r2SCAN+rVV10 predicts that a parallel bilayer of WSi2N4 with its upper layer shifted 5/12 of the cell's long diagonal from AbBcBbA AbBcBbA stacking (under a vertical pressure of 8 GPa, sites lettered from the bottom, anions in capitals, AbBcBbA BcCaCcB is at 1/3) (remark: not checked against measurements) has an energy (enthalpy) relative to AbBcBbA BcCaCcB stacking of 20.71 meV per unit cell, a van der Waals gap (distance between facing atomic planes) of 2.634 Å and an electrostatic potential of the top vacuum region relative to the bottom one of 239.6 mV.

rev-vdW-DF2 predicts that a MoSi2N4 homobilayer, layers parallel, in the stacking midway between AbBcBbA BcCaCcB and AbBcBbA CaAbAaC (under a vertical pressure of 8 GPa, sites lettered from the bottom, anions in capitals) (remark: not checked against measurements) has an energy (enthalpy) relative to AbBcBbA BcCaCcB stacking of 38.05 meV per unit cell and a van der Waals gap (distance between facing atomic planes) of 2.646 Å.